Simulation summary

Sr4AuBi2 (R-3m)
functional: r2SCAN+rVV10
V/N: 35.6 Å³/atom

C14H10N2O (P2_1)
functional: r2SCAN+rVV10
V/N: 10.0 Å³/atom

ZnNiCr4O8 (Cm)
functional: r2SCAN+U
V/N: 10.3 Å³/atom

TiNbWAl (P4mm)
functional: r2SCAN meta-GGA
V/N: 16.5 Å³/atom

AgAuZn3 (Pnma)
functional: r2SCAN meta-GGA
V/N: 15.7 Å³/atom

Ga4Al2Bi (C2/m)
functional: r2SCAN meta-GGA
V/N: 19.8 Å³/atom

PaNCl (Pmmn)
functional: r2SCAN+rVV10
V/N: 22.6 Å³/atom

Mg2TiPd8 (C2/m)
functional: r2SCAN meta-GGA
V/N: 15.2 Å³/atom

CaAg2F6 (P-1)
functional: r2SCAN+rVV10
V/N: 13.4 Å³/atom

MnFe2Ga3 (Cmmm)
functional: r2SCAN meta-GGA
V/N: 13.2 Å³/atom

SrAu3Ga2 (C2/m)
functional: r2SCAN meta-GGA
V/N: 20.7 Å³/atom

KNaThBr6 (P-31c)
functional: r2SCAN+rVV10
V/N: 36.4 Å³/atom

CaY3Mg6 (P2_1/m)
functional: r2SCAN meta-GGA
V/N: 27.3 Å³/atom

Cu2Ta3S6 (Cmc21)
functional: r2SCAN meta-GGA
V/N: 17.3 Å³/atom

Au4HgP10 (R3m)
functional: r2SCAN meta-GGA
V/N: 19.4 Å³/atom

KSr2IrH8 (P-3m1)
functional: r2SCAN meta-GGA
V/N: 13.3 Å³/atom

Ca4PdPt (P4/mmm)
functional: r2SCAN meta-GGA
V/N: 28.4 Å³/atom

LaPtAs (P6_3/mmc)
functional: r2SCAN meta-GGA
V/N: 22.5 Å³/atom

TaOsSb (F-43m)
functional: r2SCAN meta-GGA
V/N: 19.8 Å³/atom

Tl2CaO2 (R-3m)
functional: r2SCAN+rVV10
V/N: 18.9 Å³/atom

C10H18N4O6 (P-1)
functional: r2SCAN+rVV10
V/N: 8.2 Å³/atom

Na5Li4Ti5O14 (P1)
functional: r2SCAN+U
V/N: 10.1 Å³/atom

YNbFe10 (Pmmm)
functional: r2SCAN meta-GGA
V/N: 14.0 Å³/atom

Y2Co2Zn (P4/mbm)
functional: r2SCAN meta-GGA
V/N: 19.0 Å³/atom

Na2PuHf2Se6 (C2/m)
functional: r2SCAN+rVV10
V/N: 25.3 Å³/atom

CuAs2Cl (R3m)
functional: r2SCAN+rVV10
V/N: 20.4 Å³/atom

Zr2CoSn2 (C2/m)
functional: r2SCAN meta-GGA
V/N: 20.2 Å³/atom

CH4I (Ama2)
functional: r2SCAN+rVV10
V/N: 13.0 Å³/atom

HfCoSn (F-43m)
functional: r2SCAN meta-GGA
V/N: 19.0 Å³/atom

ordered BaTe0.5S0.5 (R-3m)
functional: r2SCAN+rVV10
V/N: 37.5 Å³/atom

C18H14Cl2CoN4 (Pc)
functional: r2SCAN+rVV10
V/N: 11.3 Å³/atom

Sr2GaGe (Amm2)
functional: r2SCAN meta-GGA
V/N: 29.9 Å³/atom